| crystal | space group | system | method | remark | result |
|---|---|---|---|---|---|
| YIn3N4 | Pm-3m | - | PBE | doubtful | DOS within ~0.2 eV of E$_F$ 0.028 states/eV per atom |
| GeIn$_2$Te$_4$ | #166 | - | LDA | - | DOS within ~0.2 eV of E$_F$ 0.529 states/eV per atom |
| Si3C2Sn | P3m1 | at 4 GPa | rev-vdW-DF2 | doubtful: the k-mesh, or the interpolation on it, may be too coarse | DOS within ~0.2 eV of E$_F$ 0.299 states/eV per atom |
| SnWC$_2$ | #156 | - | PBEsol | - | DOS within ~0.2 eV of E$_F$ 0.256 states/eV per atom; average band velocity magnitude at E$_F$ 5.177 10⁵ m/s |
| Zr2AlN | P63/mmc | - | r2SCAN | - | DOS within ~0.2 eV of E$_F$ 0.367 states/eV per atom |
| TaGe | #216 | at 4 GPa | r2SCAN | - | DOS within ~0.2 eV of E$_F$ 0.658 states/eV per atom; average band velocity magnitude at E$_F$ 4.510 10⁵ m/s |
| SiSb | #225 | - | r2SCAN | - | DOS within ~0.2 eV of E$_F$ 0.388 states/eV per atom; average band velocity magnitude at E$_F$ 14.79 10⁵ m/s |
| RuPt | P4/mmm | +0.8% biaxial strain in the (001) plane | r2SCAN | - | DOS within ~0.2 eV of E$_F$ 1.349 states/eV per atom; average band velocity magnitude at E$_F$ 4.816 10⁵ m/s; elastic strain energy 2.552 meV/atom; average in-plane stress (tensile positive) 3.409 GPa |
| AlScTe$_2$H$_2$ | #25 | - | PBE | - | DOS within ~0.2 eV of E$_F$ 0.206 states/eV per atom |
| NaCl-type yttrium monosulfide | - | - | LDA | - | DOS within ~0.2 eV of E$_F$ 0.421 states/eV per atom; average band velocity magnitude at E$_F$ 9.377 10⁵ m/s |
| hexagonal close-packed zinc | - | at 10 GPa | PBE | - | DOS within ~0.2 eV of E$_F$ 0.192 states/eV per atom |
| ZrSnAs2I2 | No. 10 | biaxial ε_∥ = +3%, (100) plane | LDA | - | DOS within ~0.2 eV of E$_F$ 0.593 states/eV per atom |